ScFe4Si2 (P42/mnm): calculated and measured properties

Lattice constant c. Calculations give 3.704 Å with DFT-PBEsol and 3.761 Å with DFT-PBE. Experiment gives 3.796 Å (ZrFe4Si2 type, X-ray diffraction).

Lattice constant a. Calculations give 6.868 Å with DFT-PBE and 6.794 Å with DFT-PBEsol. In the lab it is 6.947 Å (ZrFe4Si2 type, X-ray diffraction).